Compound  Space group  Functional  Electron effective mass [m₀]
lead manganite  #15  r²SCAN+U  6.60
In3FrCl8  #164  r²SCAN+rVV10  0.52
CaSrTe4  #125  r²SCAN+rVV10  0.45
Na2PrDyO4  I-4m2  r²SCAN  0.41
BaLiSbCl6  #149  r²SCAN+rVV10  0.97
Y2Tl2Te3S  #156  r²SCAN+rVV10  0.65
Li2CuHfO4  I-4m2  r²SCAN  3.00
Na3CeHo2S6  C2/m  r²SCAN  0.80
Cr2Mn3Li5O10  #2  r²SCAN+U  5.40
HgZnS4C4N4  #82  r²SCAN  2.70
CrMgP2O7  #2  r²SCAN+U  3.80
Zr2TiO6  P42/mnm  r²SCAN  3.00
CeOSe  P4/nmm  r²SCAN  12.00
CrPbCsCl6  #149  r²SCAN+U+rVV10  21.00
Na2CmF6  #147  r²SCAN  8.10
C12HNF10  C2  r²SCAN+rVV10  0.64
Pb3Sb2Te2S4  R-3m  r²SCAN+rVV10  0.15
Ca2O(OH)2  P-3m1  r²SCAN+rVV10  0.55
ErPbCsBr6  #149  r²SCAN+rVV10  1.50
Cr3Mn3O8  #12  r²SCAN+U  2.10
V2O2IBr  #25  r²SCAN+U+rVV10  3.30
Cr5Sr9O18  #36  r²SCAN+U  28.00
beta-manganese dioxide  #136  r²SCAN+U  0.40
VTaHfO6  #102  r²SCAN+U  5.40
4H-AlN  P63mc  r²SCAN  0.46
SnMgNaCl6  #163  r²SCAN+rVV10  1.60
CdHgS2  #166  r²SCAN+rVV10  0.23
C20H20Cl4CuN14  #2  r²SCAN+rVV10  18.00
RuCs4O4  #12  r²SCAN+rVV10  13.00
antimony arsenide  #198  r²SCAN+rVV10  0.22
PuAgLiS3  #11  r²SCAN  16.00
HfFeKS3  #11  r²SCAN  0.77